According to r²SCAN+rVV10, Ba2SrIr [Immm, orthorhombic] has a states at the Fermi level of 0.67 per eV per atom.

At the r2SCAN level, Na3PuTi2S6 [C2/m] shows a nearest neighbours (Ti–S) of 2.53 Å, a nearest neighbours (Na–S) of 2.74 Å and a nearest neighbours (Pu–S) of 2.74 Å.